DFT results

With r²SCAN, we obtain for the complex formed by an O interstitial defect and a F interstitial defect (O_i–F_i) in diamond-cubic germanium (using measured cell parameters, net charge -1) a Bader charge of Ge (mean over 2 atoms 3.7 Å from the defect's centre) of 0.10 e, a Bader charge of Ge (mean over 2 atoms 3.8 Å from the defect's centre) of 0.04 e, a Bader charge of Ge (one atom 4.5 Å from the defect's centre) of 0.02 e, a Bader charge of Ge (one atom 4.6 Å from the defect's centre) of 0.02 e and a Bader charge of Ge (one atom 5.3 Å from the defect's centre) of -0.02 e.
With r²SCAN on r²SCAN+rVV10 geometries, we obtain for a surface Ge atom (bonded to H and 3 Si; 0.4 Å below the adsorbate-free surface's top heavy atom) beside reacted H2S (split into SH (on Si) and H (on Ge)) on bare Si0.5Ge0.5(100) slab with surface dimers buckled in a p(2 × 2) pattern (surface concentration Γ = 0.82 nm⁻²) (remark: one random arrangement of the alloy; other products may be lower) a Bader charge of Ge (ground state) of 0.08 e and a Bader charge of Ge (with the core hole, counting its charge) of -0.52 e.